Simulation summary

| Formula | Symmetry | Case | Theory | D(E) averaged from about 0.4 eV below to about 0.4 eV above EF [states/eV per atom] |
|---|---|---|---|---|
| Mn2CrSi | Fm-3m, #225 | Cd(Mn) center, 1/16 substitution | TM | 0.763 |
| Sr2PtCu3Ge4 | C222 | Al substituting for Ge (site 3 of 3), 1 in 12 | GGA-PBEsol | 0.435 |
| Sn2Pd13 | P-1, #2 | - | HSEsol | 0.641 |
| Y3Te2S2 | P-1, #2 | v(Y)[0] center (next to 3 S and 3 Te), supercell size: 35 atoms | r²SCAN | 0.173 |